Calculations on wurtzite-type AlN with calcium substituted on 4.17% and vanadium on 2.08% of the cation sites (stress-free, one quasi-random Al45Ca2VN48 cell, uniform polarization reversal through the layered hexagonal structure) with r2SCAN+rVV10 (remark: this method missed its lab check; real films switch at far lower fields) yield an intrinsic coercive field from the path's steepest slope (forward) of 28.8 MV/cm and an intrinsic coercive field from the path's steepest slope (backward) of 28.9 MV/cm. Calculations on the solute In on the (0001) surface of Ru in P63/mmc (unreconstructed, with the A step (close-packed, with a square microfacet), on the vicinal (01-19) surface with terraces 10.5 Å wide on average, between A and B steps in turn, one In per 8.1 Å of step, with In as an adatom on the terrace, in an fcc hollow) with PBEsol (remark: not checked against measurements; on a coarse k-mesh) yield an energy above its best site as an adatom on the terrace of 0.06 eV. Calculations on gaseous Ti2(C6H15NSi)2(NMe2)4 in the saturated vapor over solid Ti2(C6H15NSi)2(NMe2)4 (C6H15NSi has SMILES CC(C)(C)[Si](C)(C)[N-2]) (molecular crystal, space group P21/c, 2 formula units per primitive cell) with r2SCAN+rVV10//rev-vdW-DF2 (remark: the same calculation in rev-vdW-DF2 missed its lab check on differences between like compounds; melting and decomposition are ignored) yield a mole fraction (at the temperature where the vapor pressure is 1 Torr) of 1. With ωB97M-V/SMD//B3LYP-D4 with 12 explicit outer waters plus a DLPNO-CCSD(T) correction found without them, we obtain for the reaction of [NbO(OH)₃(H₂O)₂] with NH₂OH in water to give [NbO(NH₂OH)(OH)₃(H₂O)] and H₂O (ligand, in any protonation state: hydroxylamine) (remark: not checked against measurements, and ωB97M-V/SMD's mean absolute error on binding constants is 1.8 log units) a log10 of the equilibrium constant at 25 °C of 4.3. Calculations on dissociative electron capture by CF$_3$CF=CHF in the gas phase to give CF$_3$CFCH⁻ and atomic fluorine (parent molecule: (Z)-1,2,3,3,3-pentafluoropropene) with r2SCAN-D4//ωB97X-D3(BJ) (remark: not checked against measurements) yield a thermochemical threshold energy at 0 K of 2.99 eV. Calculations on gaseous ZrOCl (name: chlorooxozirconium) with ωB97X-D3(BJ) yield a Zr-O distance of 1.720 Å, a Zr-Cl distance of 2.358 Å and a Cl-Zr-O angle of 112 degrees. Calculations on an O atom (bonded to 4 Zn; 3.51 Å from the defect) at an O vacancy holding one H (charge +1; as H on metal; the missing O was bonded to 4 Zn; nearest metals Zn at 1.7 Å, Zn at 2.1 Å, Zn at 2.8 Å, Zn at 3.2 Å and Zn at 3.6 Å) in amorphous Ga-Zn oxide (Ga:Zn = 1:5) with LAK on r2SCAN geometries (remark: such values missed their lab check; a learned potential made the glass; includes a lasting rearrangement of the glass) yield a quadrupole coupling C_Q of ¹⁷O of -2.71 MHz. Calculations on a tin substitutional on arsenic in zinc blende InAs in F$\bar{4}$3m, #216 (charge -1, no free-carrier scattering, 1e20 defects/cm³) with r2SCAN + T-matrix and Boltzmann transport (remark: this method missed its lab check on dopants that give free carriers; the defect's scattering is probably a little low; the host's gap nearly or wholly closes in this functional) yield a reduction of the lattice thermal conductivity at 300 K of 30 % and an added thermal resistivity at 300 K of 18 m K/kW. With ωB97M-V//PBE0-D3(BJ), we obtain for the gas-phase reaction [Y(NCO)3]2 → 2 Y(NCO)3 (remark: not checked against measurements; the dimer is a loose pair) a dissociation enthalpy at 298 K of 238.2 kJ/mol, a Gibbs energy of reaction at 298 K and 1 bar of 182 kJ/mol, a Gibbs energy of reaction at 500 K and 1 bar of 143 kJ/mol and a Gibbs energy of reaction at 700 K and 1 bar of 105 kJ/mol. With a collision-limit estimate on CCSD(T)//PBE0-D3(BJ), we obtain for the gas-phase reaction SeH(NEt2) → SeH + NEt2 (remark: not checked against measurements) a log10 of an upper bound on the high-pressure rate constant in s⁻¹ (200 °C) of -4.1, a log10 of an upper bound on the high-pressure rate constant in s⁻¹ (300 °C) of -0.2 and a log10 of an upper bound on the high-pressure rate constant in s⁻¹ (400 °C) of 2.5. Calculations on gaseous Hf(NEtMe)2 (name: bis(ethylmethylamido)hafnium) with binary-encounter-Bethe (BEB) theory on Hartree-Fock orbitals with an ωB97M-V threshold (remark: not checked against measurements; Hartree-Fock's electronic state may differ from DFT's) yield a total electron-impact ionization cross section at 50 eV of 25.1 Å², a total electron-impact ionization cross section at 70 eV of 26.2 Å², a total electron-impact ionization cross section at 100 eV of 25.2 Å², a total electron-impact ionization cross section at 200 eV of 19.8 Å², a total electron-impact ionization cross section at 500 eV of 11.5 Å² and a total electron-impact ionization cross section at 1000 eV of 6.96 Å². Calculations on the removal of one surface atom as NH3(g) on AlN(10-10), with one OH on each top Al and one H on each top N, after adsorbing 6.5 HCl per nm² (0.93 nm² cell) with HSE06//r2SCAN+rVV10 (remark: not checked against measurements; a rebuilt layer, which a real surface needn't reach; an upper bound; the starting surface has a lower form) yield a removal energy (at the easiest site found, with any ligands taken from the surface) of 1.63 eV. Calculations on the gas-phase reaction ScI2 → ScI + I with r2SCAN-D4//PBE0-D3(BJ) (remark: not checked against measurements; a ground state's spin is unsure) yield a bond dissociation enthalpy at 298 K of 359.9 kJ/mol. Calculations on Rh(C2H5)(PF3)2 adsorbed on Rh(111) with rev-vdW-DF2 (remark: this method missed its lab check; some starts fell apart, so it may be short-lived) yield a formation energy (against Rh(s), CH4(g), HF(g), PH3(g) and H2(g)) of -3.88 eV. With r2SCAN+rVV10, we obtain for cation-codoped polar orthorhombic HfO$_2$ containing Al (12.5% of cation sites) and Ta (12.5% of cation sites) (stress-free, one quasi-random Hf24Al4Ta4O64 cell) a volume per cation site of 32.62 Å³ and a mean polar displacement of the anions from their fluorite sites of 0.213 Å. Calculations on gaseous Mo(CO)2 (name: dicarbonylmolybdenum) with ωB97M-V//ωB97X-D3(BJ) (remark: not checked against measurements; a ground state's spin is unsure) yield a vertical electron affinity of 0.98 eV.